Compound	Symmetry	Functional	Result
TaCr2	P63/mmc	r²SCAN	shear modulus 88 GPa; Young's modulus 237 GPa
Cr3MnSi2B4	#25	GGA-PBE	density 5.81 g/cm³; energy above competing phases 64 meV/atom; cohesive energy 5.43 eV/atom; states at Fermi level 0.46 per eV per atom